First-principles data

orthorhombic CrCo₃ [Pmmn] (on the lattice of CrRu3) was studied in DFT-LDA (remark: doubtful), where its density of states within about 0.2 eV of the Fermi level equals 1.234 states/eV per atom, its spin polarisation near the Fermi level equals -44.35 % and its largest spin moment on one atom equals 2.036 μB. Within r2SCAN meta-GGA, trigonal Ta₂Os [P3̄m1] is found to have a density of states within about 0.2 eV of the Fermi level of 0.594 states/eV per atom and a mean Fermi velocity of 5.470 10⁵ m/s. tetragonal RuPt₄Ni₃ [I4/mmm] was studied in BEEF-vdW, where its density of states within about 0.2 eV of the Fermi level equals 1.616 states/eV per atom, its spin polarisation near the Fermi level equals -42.07 % and its largest spin moment on one atom equals 0.702 μB. Within vdW-DF-C09, In2B3N3P2 [R3m] is found to have a density of states within about 0.2 eV of the Fermi level of 0.158 states/eV per atom. Ni5Sn [Cmmm] (+3% biaxial strain in the (001) plane, other dimensions held) was studied in DFT-LDA, where its density of states within about 0.2 eV of the Fermi level equals 1.619 states/eV per atom. tetragonal TiNbSb [I4mm] was studied in HSEsol+SOC, where its density of states within about 0.2 eV of the Fermi level equals 0.407 states/eV per atom and its mean Fermi velocity equals 5.095 10⁵ m/s. Within TM, tetragonal TiRh (+1.5% uniaxial strain along [001]) (remark: doubtful: the average over energy may be far from the value at the Fermi level itself, and can even change the other way) is found to have a density of states within about 0.2 eV of the Fermi level of 1.200 states/eV per atom. Within GGA-PBEsol, cubic RhCoZnAl [F4̄3m] is found to have a density of states within about 0.2 eV of the Fermi level of 0.451 states/eV per atom, a mean Fermi velocity of 4.837 10⁵ m/s, a shear modulus (Hill average) of 96.39 GPa, a Young's modulus (Hill average) of 248.9 GPa, an elastic constant C11 of 288.2 GPa and an elastic constant C12 of 153.4 GPa. Within r2SCAN meta-GGA, orthorhombic Hf₅ZrAlAs₂ [Amm2] is found to have a density of states within about 0.2 eV of the Fermi level of 0.254 states/eV per atom. orthorhombic ScMn₂B₆ [Immm] (on the lattice of YMn2B6) was studied in LAK, where its density of states within about 0.2 eV of the Fermi level equals 0.301 states/eV per atom, its spin polarisation near the Fermi level equals -3.55 % and its largest spin moment on one atom equals 2.306 μB. tetragonal NiSiP₂ [P4̄m2] (-0.5% biaxial strain in the (001) plane) was studied in MS2, where its density of states within about 0.2 eV of the Fermi level equals 0.374 states/eV per atom and its mean Fermi velocity equals 5.022 10⁵ m/s. orthorhombic Ni₂Ag₃ [Immm] (on the lattice of Ni2Cu3) was studied in HSE06 hybrid DFT, where its density of states within about 0.2 eV of the Fermi level equals 0.364 states/eV per atom. trigonal RuCo₂NiAl₂ [P3m1] was studied in HSE03, where its density of states within about 0.2 eV of the Fermi level equals 0.311 states/eV per atom, its spin polarisation near the Fermi level equals -29.69 % and its largest spin moment on one atom equals 1.545 μB. Within TASK, trigonal MnSe (manganese selenide) [P3̄m1] (remark: not the ground state) is found to have a density of states within about 0.2 eV of the Fermi level of 0.513 states/eV per atom, a mean Fermi velocity of 2.880 10⁵ m/s, a spin polarisation near the Fermi level of 14.22 % and a largest spin moment on one atom of 4.223 μB. Within r2SCAN+SOC, tetragonal Ba₂Pt₂Pd₂P₃ [I4̄m2] (on the lattice of Ca2Pt2Pd2P3) is found to have a density of states within about 0.2 eV of the Fermi level of 0.443 states/eV per atom. Within HSE06 hybrid DFT, tetragonal PtB (platinum monoboride) [I4/mmm] is found to have a density of states within about 0.2 eV of the Fermi level of 0.072 states/eV per atom.